First-principles data

With DFT-r2SCAN, we obtain for La3Ni2Pd2Ge4 (space group Immm) a La 5d PDOS per atom integrated over occupied states of 2.0, a band center ε_5d − EF of occupied La states of -2.51 eV, a La 4f PDOS per atom integrated over occupied states of 0.2, a band center ε_4f − EF of occupied La states of -1.79 eV, a Ni 3d PDOS per atom integrated over occupied states of 8.9 and a band center ε_3d − EF of occupied Ni states of -1.93 eV.
Calculations on TlCd₃(CO₃)₄ (space group R32) with DFT-r2SCAN yield a mean Bader charge on thallium atoms of 1.25 e, a mean Bader charge on cadmium atoms of 1.46 e, a mean Bader charge on carbon atoms of 2.37 e and a mean Bader charge on oxygen atoms of -1.26 e.
With DFT-r2SCAN, we obtain for Ti2Cr3Fe (space group R-3m) an interband part of Im ε(ω) at a photon energy of 3 eV of 21 and an interband part of Im ε(ω) at a photon energy of 5 eV of 9.8.
With DFT-r2SCAN, we obtain for Zr₅VRu₄ intermetallic (space group P4/mmm) an atomic volume of 17.7 A^3/atom.